| Crystal | Symmetry | Case | Theory | Remark | Result | expt. |
|---|---|---|---|---|---|---|
| ordered Si2.5Ge0.5N4 | Pm, no. 6 | neutral Si interstitial, 28-atom cell, from the pure elements | DFT-PBEsol | - | E_form 5.69 eV | - |
| TiPtSiGe (010) | Pmc2_1, no. 26 | 19.6 Å film | DFT-PBE | - | density of states within about 0.2 eV of the Fermi energy 0.659 states/eV per atom | - |
| BiSbSe2Te | - | I on the Se site (next to 1 Bi and 2 Sb) in a sheet, 1 in 8 | PBE+D3 | - | E_vac − E_F 4.58 eV | - |
| Hg2ZnTe3 | P1, no. 1 | Sb on the Te site (site 3 of 6), 1 in 12 | RPBE | - | energy of substitution 1.21 eV | - |
| ZnSiCS | R3m, no. 160 | As on the C site, 1 in 7 | DFT (r2SCAN) | doubtful: it relaxed to a cell whose proportions differ from the given one's by over 8% | density of states within about 0.4 eV of the Fermi energy 0.186 states/eV per atom | - |
| MgSnSb2 | R3m, no. 160 | B on the Sn site, 1 in 7 | WC | - | density of states within about 0.4 eV of the Fermi energy 0.300 states/eV per atom | - |
| ordered SrHf0.5Zr0.5O3 (100) | I4/m, no. 87 | 11.5 Å film | DFT (r2SCAN) | - | IP 6.22 eV | - |
| NiGe (11-20) | R-3m, no. 166 | 8.4 Å film | DFT (LDA) | - | E_vac − E_F 4.59 eV | - |
| Mo3Sn (0001) | P6_3/mmc, no. 194 | 4.7 Å film | DFT-PBE | doubtful: it includes the strain energy of another functional's geometry | surface energy 1.37 J/m^2 | - |
| 3R-MoSe2 | R3m | sheet, 2 layers | r2SCAN+rVV10 | doubtful | electron affinity (EA) 3.99 eV | - |
| ordered Na0.5Li0.5TaO3 | R3, no. 146 | - | DFT-PBEsol | doubtful | electron effective mass 0.84 m_0 | - |
| wolframite-type ScTaO4 | P2/c | - | DFT-PBE | - | average high-frequency dielectric constant 5.078; n_∞ (orientational average) 2.253 | - |
| hcp Fe | P63/mmc | (0001) surface, 5.8 Å film | DFT-PBE | doubtful | E_vac − E_F 5.09 eV | Fe (Im-3m): work function = 4.81 eV |
| NbCrAlC | P6_3mc, no. 186 | Ge on the C site, 1 in 8 | DFT (r2SCAN) | - | density of states within about 0.4 eV of the Fermi energy 0.594 states/eV per atom | - |
| Ru5Pt | Pmmn | - | DFT (LDA) | - | density of states within about 0.4 eV of the Fermi energy 0.952 states/eV per atom | - |
| MoAl12 | Im-3 | - | PET-OMAD-S (machine-learned potential) | - | cell volume per atom 16.4 A^3/atom | - |